Calculated properties

* amorphous indium gallium oxide with an atomic In:Ga ratio of 3:1, O atom (bonded to 2 In and 1 Ga; 3.27 Å from the defect) at interstitial H (charge -1; as a hydroxyl; nearest metals Ga at 2.5 Å, Ga at 2.5 Å, In at 2.5 Å, In at 2.6 Å and In at 2.7 Å): HSE06 on r2SCAN geometries (remark: such values missed their lab check; a learned potential made the glass; metals trap two of the electrons, and in HSE06 such forms are almost never as stable as charge +1) ¹⁷O QCC (C_Q) 4.19 MHz
* monoclinic HfO2(010) sandwiched between TiN(001) electrodes, O atom (bonded to 3 Hf at 2.06 to 2.16 Å; 4.4 Å into the monoclinic HfO2(010) from the electrode's outer plane) in a stack: LAK ΔSCF on r2SCAN geometries (remark: atoms' shifts narrowly missed their lab check; one small model of the interface; the stack has a lower, rebuilt form; the oxide's binding energies are probably too high) O 1s core-level binding energy referenced to EF and calibrated against one experimental peak 531.47 eV